DFT results

Nb1 P1 (I4$_{1}$md, no. 109), free-standing (100) slab, 1.17 nm thick,, 7 atomic layers, 300 K, current along [010]
functional: PBEsol on rescaled r2SCAN geometries
remark: not checked against measurements; functionals differ widely on its moments; very sensitive to the Fermi level
ballistic conductance per width: 4.03 G₀/nm
ballistic conductance per cross-sectional area: 0.269 ×10¹⁵ S/m²
ratio to the bulk's ballistic conductance per area: 4.17
ratio to the bulk's conductivity (at the same constant relaxation time): 2.10

C1 W1 (P$\bar{6}$m2, no. 187), free-standing (0001) slab, 0.43 nm thick,, 3 atomic layers, both faces W-terminated, 300 K, current along [1-100]
functional: RPBE on rescaled r2SCAN geometries
remark: not checked against measurements; very sensitive to the Fermi level
ballistic conductance per width: 2.95 G₀/nm
ballistic conductance per cross-sectional area: 0.532 ×10¹⁵ S/m²
ratio to the bulk's ballistic conductance per area: 1.94
ratio to the bulk's conductivity (at the same constant relaxation time): 2.24

Co1 Si2 (Fm$\bar{3}$m, no. 225), free-standing (111) slab, 0.31 nm thick,, 3 atomic layers, both faces Si-terminated and cut 0.77 Å above the next Co layer, 300 K, current along [10-1]
functional: RPBE on rescaled r2SCAN geometries
remark: not checked against measurements
ballistic conductance per width: 4.37 G₀/nm
ballistic conductance per cross-sectional area: 1.09 ×10¹⁵ S/m²
ratio to the bulk's ballistic conductance per area: 1.39
ratio to the bulk's conductivity (at the same constant relaxation time): 1.48

Ir (Fm$\bar{3}$m, no. 225), free-standing (110) slab, 1.09 nm thick,, 8 atomic layers, 300 K, current along [001]
functional: PBEsol + non-self-consistent spin-orbit coupling on rescaled r2SCAN geometries
remark: not checked against measurements; a lower magnetic state may have been missed; functionals differ widely on its moments
ballistic conductance per width: 14.5 G₀/nm
ballistic conductance per cross-sectional area: 1.03 ×10¹⁵ S/m²
ratio to the bulk's ballistic conductance per area: 0.531
ratio to the bulk's conductivity (at the same constant relaxation time): 0.263

TiSi (Pnma), free-standing 1.09 nm thick (010) film, 6 atomic layers, 300 K, current along [001]
functional: PBEsol on rescaled r2SCAN geometries
remark: not checked against measurements
ballistic conductance per width (Fermi level shifted by -0.2 eV): 4.41 G₀/nm
ballistic conductance per width (Fermi level shifted by -0.1 eV): 3.33 G₀/nm
ballistic conductance per width (Fermi level shifted by +0.1 eV): 4.77 G₀/nm
ballistic conductance per width (Fermi level shifted by +0.2 eV): 5.50 G₀/nm

Co (Fm$\bar{3}$m, no. 225), free-standing (110) slab, 0.73 nm thick,, 6 atomic layers, 300 K, current along [001]
functional: RPBE on rescaled PBEsol geometries
remark: not checked against measurements
ballistic conductance per width (Fermi level shifted by -0.2 eV): 11.2 G₀/nm
ballistic conductance per width (Fermi level shifted by -0.1 eV): 11.7 G₀/nm
ballistic conductance per width (Fermi level shifted by +0.1 eV): 12.5 G₀/nm
ballistic conductance per width (Fermi level shifted by +0.2 eV): 13.8 G₀/nm

Rh (Fm-3m), free-standing 0.66 nm thick (111) film, 3 atomic layers, with 8 N atoms/nm² adsorbed in an ordered layer on the top face, 300 K, current along [1-21]
functional: PBEsol on rescaled r2SCAN geometries
remark: not checked against measurements; functionals differ widely on its moments
ballistic conductance per width: 12.1 G₀/nm
ballistic conductance per cross-sectional area: 1.43 ×10¹⁵ S/m²
ratio to the bulk's ballistic conductance per area: 0.618
ratio to the bulk's conductivity (at the same constant relaxation time): 0.372
ratio to the clean film's ballistic conductance (along the same crystal direction): 0.696

RuAl (Pm-3m), free-standing 0.43 nm thick (111) film, 5 atomic layers, both faces Al-terminated, 300 K, current along [1-21]
functional: PBEsol on rescaled r2SCAN geometries
remark: not checked against measurements; functionals differ widely on its moments
ballistic conductance per width: 4.16 G₀/nm
ballistic conductance per cross-sectional area: 0.751 ×10¹⁵ S/m²
ratio to the bulk's ballistic conductance per area: 0.546
ratio to the bulk's conductivity (at the same constant relaxation time): 0.342

Au (Fm$\bar{3}$m, no. 225), free-standing (100) slab, 0.62 nm thick,, 3 atomic layers, 300 K, current along [001]
functional: PBEsol on rescaled r2SCAN geometries
remark: not checked against measurements
ballistic conductance per width: 7.85 G₀/nm
ballistic conductance per cross-sectional area: 0.993 ×10¹⁵ S/m²
ratio to the bulk's ballistic conductance per area: 1.12
ratio to the bulk's conductivity (at the same constant relaxation time): 1.10

Ru (P6$_{3}$/mmc, no. 194), free-standing (0001) slab, 0.64 nm thick,, 3 atomic layers, with 7.9 Cl atoms/nm² adsorbed in an ordered layer on the top face, 300 K, current along [1-100]
functional: PBEsol on rescaled r2SCAN geometries
remark: not checked against measurements; the adsorbed atoms are so close that they probably repel and overlap
ballistic conductance per width: 12.2 G₀/nm
ballistic conductance per cross-sectional area: 1.49 ×10¹⁵ S/m²
ratio to the bulk's ballistic conductance per area: 1.05
ratio to the bulk's conductivity (at the same constant relaxation time): 0.886
ratio to the clean film's ballistic conductance (along the same crystal direction): 0.916

Ta (Im$\bar{3}$m, no. 229), free-standing (110) slab, 1.87 nm thick,, 8 atomic layers, 300 K, current along [1-1-1]
functional: RPBE on rescaled r2SCAN geometries
remark: not checked against measurements
ballistic conductance per width (Fermi level shifted by -0.2 eV): 34.7 G₀/nm
ballistic conductance per width (Fermi level shifted by -0.1 eV): 33.9 G₀/nm
ballistic conductance per width (Fermi level shifted by +0.1 eV): 30.3 G₀/nm
ballistic conductance per width (Fermi level shifted by +0.2 eV): 29.3 G₀/nm

Co1 Si1 (P2$_{1}$3, no. 198), free-standing (111) slab, 0.51 nm thick,, 8 atomic layers, unlike faces with the top one Co-terminated and cut 0.71 Å above the next Si layer, 300 K, current along [1-21]
functional: RPBE on rescaled r2SCAN geometries
remark: not checked against measurements; a lower magnetic state may have been missed; functionals differ widely on its moments
ballistic conductance per width (Fermi level shifted by -0.2 eV): 1.78 G₀/nm
ballistic conductance per width (Fermi level shifted by -0.1 eV): 1.37 G₀/nm
ballistic conductance per width (Fermi level shifted by +0.1 eV): 2.99 G₀/nm
ballistic conductance per width (Fermi level shifted by +0.2 eV): 2.55 G₀/nm

Mo1 Si2 (I4/mmm, no. 139), free-standing (110) slab, 0.68 nm thick,, 3 atomic layers, with 5.6 N atoms/nm² adsorbed in an ordered layer on the top face, 300 K, current along [1-10]
functional: r²SCAN
remark: not checked against measurements
ballistic conductance per width (Fermi level shifted by -0.2 eV): 3.93 G₀/nm
ballistic conductance per width (Fermi level shifted by -0.1 eV): 3.62 G₀/nm
ballistic conductance per width (Fermi level shifted by +0.1 eV): 2.95 G₀/nm
ballistic conductance per width (Fermi level shifted by +0.2 eV): 2.51 G₀/nm

Al1 Ir1 (Pm$\bar{3}$m, no. 221), free-standing (100) slab, 1.05 nm thick,, 7 atomic layers, both faces Al-terminated, 300 K, current along [011]
functional: RPBE on rescaled r2SCAN geometries
remark: not checked against measurements
ballistic conductance per width: 6.56 G₀/nm
ballistic conductance per cross-sectional area: 0.479 ×10¹⁵ S/m²
ratio to the bulk's ballistic conductance per area: 1.49
ratio to the bulk's conductivity (at the same constant relaxation time): 1.09
share of the ballistic conductance in the majority spin channel: 64 %

RhAl (Pm-3m), free-standing 1.89 nm thick (110) film, 9 atomic layers, 300 K, current along [1-10]
functional: PBEsol on rescaled r2SCAN geometries
remark: not checked against measurements
ballistic conductance per width (Fermi level shifted by -0.2 eV): 8.60 G₀/nm
ballistic conductance per width (Fermi level shifted by -0.1 eV): 7.86 G₀/nm
ballistic conductance per width (Fermi level shifted by +0.1 eV): 9.05 G₀/nm
ballistic conductance per width (Fermi level shifted by +0.2 eV): 10.8 G₀/nm

Ru2Si (Pnma), free-standing 0.99 nm thick (001) film, 16 atomic layers, both faces Si-terminated and cut 0.24 Å above the next Ru layer, 300 K, current along [010]
functional: PBEsol on rescaled r2SCAN geometries
remark: not checked against measurements
ballistic conductance per width (Fermi level shifted by -0.2 eV): 9.82 G₀/nm
ballistic conductance per width (Fermi level shifted by -0.1 eV): 10.1 G₀/nm
ballistic conductance per width (Fermi level shifted by +0.1 eV): 8.67 G₀/nm
ballistic conductance per width (Fermi level shifted by +0.2 eV): 9.43 G₀/nm

Al2 Cu1 (I4/mcm, no. 140), free-standing (110) slab, 1.84 nm thick,, 17 atomic layers, both faces Al-terminated and cut 1.35 Å above the next Al layer, 300 K, current along [001]
functional: r²SCAN
remark: not checked against measurements
ballistic conductance per width: 19.5 G₀/nm
ballistic conductance per cross-sectional area: 0.822 ×10¹⁵ S/m²
ratio to the bulk's ballistic conductance per area: 0.737
ratio to the bulk's conductivity (at the same constant relaxation time): 0.565

Pt1 Si1 (Pnma, no. 62), free-standing (001) slab, 1.19 nm thick,, 16 atomic layers, both faces Si-terminated and cut 0.66 Å above the next Pt layer, 300 K, current along [010]
functional: RPBE on rescaled r2SCAN geometries
remark: not checked against measurements
ballistic conductance per width (Fermi level shifted by -0.2 eV): 7.99 G₀/nm
ballistic conductance per width (Fermi level shifted by -0.1 eV): 7.54 G₀/nm
ballistic conductance per width (Fermi level shifted by +0.1 eV): 7.18 G₀/nm
ballistic conductance per width (Fermi level shifted by +0.2 eV): 8.52 G₀/nm

WSi2 (I4/mmm), free-standing 1.82 nm thick (110) film, 8 atomic layers, 300 K, current along [1-1-1]
functional: r²SCAN
remark: not checked against measurements
ballistic conductance per width (Fermi level shifted by -0.2 eV): 9.10 G₀/nm
ballistic conductance per width (Fermi level shifted by -0.1 eV): 7.67 G₀/nm
ballistic conductance per width (Fermi level shifted by +0.1 eV): 7.15 G₀/nm
ballistic conductance per width (Fermi level shifted by +0.2 eV): 6.16 G₀/nm

Al (Fm$\bar{3}$m, no. 225), free-standing (110) slab, 0.42 nm thick,, 3 atomic layers, 300 K, current along [1-10]
functional: RPBE on rescaled r2SCAN geometries
remark: not checked against measurements
ballistic conductance per width: 9.37 G₀/nm
ballistic conductance per cross-sectional area: 1.69 ×10¹⁵ S/m²
ratio to the bulk's ballistic conductance per area: 1.17
ratio to the bulk's conductivity (at the same constant relaxation time): 1.03

Os (P63/mmc), free-standing 2.38 nm thick (0001) film, 11 atomic layers, 300 K, current along [11-20]
functional: r²SCAN
remark: not checked against measurements
ballistic conductance per width: 38.7 G₀/nm
ballistic conductance per cross-sectional area: 1.26 ×10¹⁵ S/m²
ratio to the bulk's ballistic conductance per area: 1.07
ratio to the bulk's conductivity (at the same constant relaxation time): 0.987

Al1 Ni1 (Pm$\bar{3}$m, no. 221), free-standing (110) slab, 1.21 nm thick,, 6 atomic layers, 300 K, current along [1-10]
functional: PBEsol on rescaled r2SCAN geometries
remark: not checked against measurements
ballistic conductance per width (Fermi level shifted by -0.2 eV): 15.9 G₀/nm
ballistic conductance per width (Fermi level shifted by -0.1 eV): 14.7 G₀/nm
ballistic conductance per width (Fermi level shifted by +0.1 eV): 14.2 G₀/nm
ballistic conductance per width (Fermi level shifted by +0.2 eV): 14.5 G₀/nm

Mo1 P1 (P$\bar{6}$m2, no. 187), free-standing (0001) slab, 3.02 nm thick,, 19 atomic layers, both faces Mo-terminated, 300 K, current along [1-100]
functional: RPBE on rescaled r2SCAN geometries
remark: not checked against measurements
ballistic conductance per width: 23.6 G₀/nm
ballistic conductance per cross-sectional area: 0.602 ×10¹⁵ S/m²
ratio to the bulk's ballistic conductance per area: 1.01
ratio to the bulk's conductivity (at the same constant relaxation time): 0.701

Nb (Im$\bar{3}$m, no. 229), free-standing (111) slab, 2.97 nm thick,, 31 atomic layers, 300 K, current along [10-1]
functional: PBEsol + non-self-consistent spin-orbit coupling on rescaled r2SCAN geometries
remark: not checked against measurements; a slightly lower magnetic state may exist
ballistic conductance per width (Fermi level shifted by -0.2 eV): 35.2 G₀/nm
ballistic conductance per width (Fermi level shifted by -0.1 eV): 30.5 G₀/nm
ballistic conductance per width (Fermi level shifted by +0.1 eV): 26.6 G₀/nm
ballistic conductance per width (Fermi level shifted by +0.2 eV): 26.5 G₀/nm